{"formula": "Mg2BiSb3O12", "sg": "Cmm2", "case": "neutral O vacancy (site 2 of 6), 36-atom cell, from the pure elements", "xc": "r²SCAN", "formation energy [eV]": 3.97}
{"formula": "PtPdGeSi", "sg": "Pmc21", "case": "neutral Pt interstitial, 32-atom cell, from the pure elements", "xc": "GGA-PBEsol", "formation energy [eV]": 1.29}
{"formula": "MoW2S5Se", "case": "neutral W vacancy (next to 5 S and 1 Se) in a sheet, vs. pure elements, 27 atoms/cell", "xc": "r²SCAN", "formation energy [eV]": 6.71}
{"formula": "monoclinic GeSi5", "sg": "P2/m, No. 10", "case": "neutral Si on the Ge site, supercell of 24 atoms, under silicon-rich conditions", "xc": "MACE-MPA-0 (machine-learned potential)", "formation energy [eV]": 0.00}